DFT results

cubic CsPbBr$_{3}$ by GGA-PBEsol -> lattice constant a 5.882 Å, mass per unit volume 4.732 g/cc, average distance from each atom to its closest neighbor 3.184 Å, minimum first-shell distance around Br 2.941 Å, maximum first-shell bond length around bromine 2.941 Å [lab value: a = 5.874 Å (perovskite, high-temperature form); CsPbBr3 (orthorhombic, Pnma): density 4.87 g/cm³ (300 K)]
Ba$_{2}$LaIrO$_{6}$ in R$\bar{3}$, rhombohedral by HSEsol -> magnetization M 0.20 μB per atom
SrCaZr2O6 in Imm2, at 15 GPa by LDA -> maximum first-shell bond length around oxygen 2.234 Å, volume change -7.206 %
Sc$_{2}$TaNbO$_{8}$ in I$\bar{4}$, tetragonal, (001) plane strained biaxially by -2% by r2SCAN+D3(BJ)-ATM -> average electron effective mass 2.72 m₀
CsRbPtI6 in F-43m by revTPSS (remark: doubtful) -> hole effective mass m$_{h}$* harmonically averaged over directions 0.885 m₀
ScTe in P6$_{3}$/mmc, hexagonal, [0001] axis strained uniaxially by +2% by r²SCAN (remark: doubtful: the average over energy may be far from the value at the Fermi level itself, and can even change the other way) -> DOS near E$_{F}$ (about ±0.2 eV) 0.635 states/eV per atom
TiCuKN2 in No. 115, -0.5% biaxial strain parallel to (001) by GGA-PBEsol (remark: without LO-TO splitting) -> highest phonon wavenumber at q = 0 (without LO–TO splitting) 548 cm⁻¹
NbV4Si3 in I4/mcm, +2.4% biaxial strain in the (001) plane by GGA-PBEsol -> average volume per atom 13.8 A^3/atom
CdZn$_{5}$S$_{3}$Se$_{3}$ in P3m1, trigonal, shear strain of +0.75% between the [1$\bar{1}$00] and [11$\bar{2}$0] directions by GGA-PBE -> average electron effective mass 0.12 m₀
SnPb$_{3}$S$_{4}$ in Pm, monoclinic by rev-vdW-DF2 -> enthalpy of formation -0.64 eV per atom
In$_{2}$AuSb$_{3}$ in P$\bar{3}$m1, trigonal by GGA-PBEsol -> incompressibility 56 GPa
Mg$_{3}$ZnO$_{4}$ in Imm2, orthorhombic, [100] axis strained uniaxially by +2% by HSE06@PBE -> theoretical smallest valence-to-conduction band gap at the same k-point 4.292 eV
Ta$_{2}$O$_{5}$ in Cmmm, orthorhombic, (100) plane strained biaxially by +1% by RPBE -> strain energy 3.959 meV atom⁻¹, average in-plane normal stress (+ tensile, − compressive) 4.309 GPa
Mo2S3Se in P3m1, -1% uniaxial strain along [1-100] by GFN1-xTB (tight binding) (remark: doubtful: it relaxed to a cell whose proportions differ from the given one's by over 8%) -> average volume per atom 18.3 A^3/atom
WMoC$_{2}$ in P6$_{3}$/mmc, hexagonal, (0001) plane strained biaxially by -1.5% by GGA-PBEsol -> average volume per atom 10.1 A^3/atom
W$_{2}$S$_{3}$Se in Cm, monoclinic, (100) plane strained biaxially by -1% by LDA (remark: doubtful: it includes the strain energy of another functional's geometry) -> strain energy -1.472 meV atom⁻¹